DFT results

Crystal, Symmetry, Case, Method, Remark, Result
Ti3Hf5C4, P3m1, -, GGA-PBE, -, electronic DOS in a window of about ±0.4 eV centered on the Fermi energy 0.604 states/eV per atom
Mo3NbSe2Te6, "Cm, monoclinic", -, r2SCAN+rVV10, doubtful, electronic DOS in a window of about ±0.4 eV centered on the Fermi energy 0.307 states/eV per atom
S7SeTi2V2, "Pm, monoclinic", -, PBE+D3(BJ), -, electronic DOS in a window of about ±0.4 eV centered on the Fermi energy 0.432 states/eV per atom; spin polarization around the Fermi energy -12.82 %; maximum local spin moment 0.770 Bohr magnetons
Cu2SnS3, Cm, -1% uniaxial strain along [100], r²SCAN, -, electronic DOS in a window of about ±0.4 eV centered on the Fermi energy 0.323 states/eV per atom; E(ε) − E(0) 0.387 meV atom⁻¹; uniaxial stress (tension positive) -0.570 GPa
CuInO4Sn, "Pmc2_1, orthorhombic", P = 10 GPa, GGA-PBEsol, -, electronic DOS in a window of about ±0.4 eV centered on the Fermi energy 0.175 states/eV per atom
MoNbS5Te3W2, "Pm, monoclinic", -, r2SCAN+D3(BJ), -, electronic DOS in a window of about ±0.4 eV centered on the Fermi energy 0.315 states/eV per atom
boron carbide (B13C2), -, "biaxial ε∥ = -1.5%, (10-10) plane", r2SCAN+rVV10, -, electronic DOS in a window of about ±0.4 eV centered on the Fermi energy 0.191 states/eV per atom
Cu6Se5Te, "P3m1, trigonal", -, GGA-PBE, -, electronic DOS in a window of about ±0.4 eV centered on the Fermi energy 0.358 states/eV per atom
CuLi2S2, "I-4, tetragonal", -, PBE+D3(BJ), doubtful, electronic DOS in a window of about ±0.4 eV centered on the Fermi energy 0.591 states/eV per atom
Al2Ir, "I4/mcm, tetragonal", constrained to the IrCo2 lattice, revPBE, -, electronic DOS in a window of about ±0.4 eV centered on the Fermi energy 0.450 states/eV per atom
CoCu9Pt2, "P4/mmm, tetragonal", -, GGA-PBEsol, -, electronic DOS in a window of about ±0.4 eV centered on the Fermi energy 0.633 states/eV per atom; spin polarization around the Fermi energy -40.97 %; maximum local spin moment 1.445 Bohr magnetons
Nb2O9Pb3Zr, "P4/mmm, tetragonal", "biaxial ε∥ = +2%, (001) plane", AM05, -, electronic DOS in a window of about ±0.4 eV centered on the Fermi energy 0.318 states/eV per atom
NbO8TiV2, "Pmmm, orthorhombic", P = 5 GPa, GGA-PBEsol, -, electronic DOS in a window of about ±0.4 eV centered on the Fermi energy 0.465 states/eV per atom; spin polarization around the Fermi energy 78.35 %; maximum local spin moment 1.072 Bohr magnetons
palladium disulfide, "Pbca, orthorhombic", -, vdW-DF-C09, doubtful: it relaxed to a cell whose proportions differ from the given one's by over 8%, electronic DOS in a window of about ±0.4 eV centered on the Fermi energy 0.343 states/eV per atom
S4ScSi4V2Y, "I4mm, tetragonal", "biaxial ε∥ = +2.4%, (001) plane", r²SCAN, -, electronic DOS in a window of about ±0.4 eV centered on the Fermi energy 0.443 states/eV per atom; E(ε) − E(0) 13.23 meV atom⁻¹; average in-plane stress (σxx + σyy)/2 (tensile > 0) 5.438 GPa
HfNiSi2, Pmm2, -, LDA, -, electronic DOS in a window of about ±0.4 eV centered on the Fermi energy 0.411 states/eV per atom